Formula & Space group & Case & Method & Remark & Result \\
\hline
Sn5Ge3Si2 & R3m & Al_Sn (next to 3 Ge and 1 Sn), 20% Al doping & DFT-PBEsol & doubtful & DOS near E_F (about ±0.4 eV) 0.228 states/eV per atom \\
SrPd2As2 & I4/mmm & - & DFT-r2SCAN & - & DOS near E_F (about ±0.4 eV) 0.416 states/eV per atom \\
RhCoNiAl3 & Immm & - & DFT (LDA) & - & DOS near E_F (about ±0.4 eV) 0.546 states/eV per atom; largest local magnetic moment (spin contribution) 0.011 μ_B \\
C15 HfZn2 & - & - & DFT-PBE & doubtful & DOS near E_F (about ±0.4 eV) 0.902 states/eV per atom \\
NbW2MoSe8 & Pmm2 & neutral Mo-on-W antisite (site 1 of 2), 24-atom cell & DFT (LDA) & doubtful & DOS near E_F (about ±0.4 eV) 0.277 states/eV per atom \\
ZrCl3 & P6_3/mcm & vanadium dopant on a Zr site, on 1 of 6 sublattice sites & vdW-DF & - & DOS near E_F (about ±0.4 eV) 0.164 states/eV per atom; spin polarization P close to the Fermi level 19.48 %; total spin moment m_s of the cell 2.589 μ_B; largest local magnetic moment (spin contribution) 2.288 μ_B \\
Ni4SiGe3 & Pm & - & DFT-PBEsol & - & DOS near E_F (about ±0.4 eV) 0.329 states/eV per atom \\
Te & Pm-3m & neutral V_Te, periodic cell with 32 atoms & DFT-PBEsol & - & DOS near E_F (about ±0.4 eV) 0.568 states/eV per atom \\
Mg3InPt4Zn4 & Pmm2 & - & DFT-PBE & - & DOS near E_F (about ±0.4 eV) 0.298 states/eV per atom \\
HfZr2SnSe8 & C2/m & - & DFT (LDA) & - & DOS near E_F (about ±0.4 eV) 0.195 states/eV per atom \\
Si4C & Cm & neutral V_Si (site 8 of 8), periodic cell with 30 atoms & DFT-r2SCAN & - & DOS near E_F (about ±0.4 eV) 0.195 states/eV per atom \\
TiAs & P63/mmc & (11-20) surface, 7.2 Å film & DFT-PBEsol & - & DOS near E_F (about ±0.4 eV) 0.789 states/eV per atom \\
HfTiC2 & R-3m & Nb substituting for Hf, 14.3% Nb & DFT-PBE & - & DOS near E_F (about ±0.4 eV) 0.175 states/eV per atom \\
SrAg4SbBi & R3m & - & DFT-r2SCAN & - & DOS near E_F (about ±0.4 eV) 0.148 states/eV per atom \\
Ba3P & P-31m & Sr_Ba, on 1 of 18 sublattice sites & BLYP & - & DOS near E_F (about ±0.4 eV) 0.762 states/eV per atom \\
VTaC2 & P4/mmm & Zr_Ta, on 1 of 8 sublattice sites & DFT-PBE & doubtful: the cell may not be fully relaxed & DOS near E_F (about ±0.4 eV) 0.511 states/eV per atom \\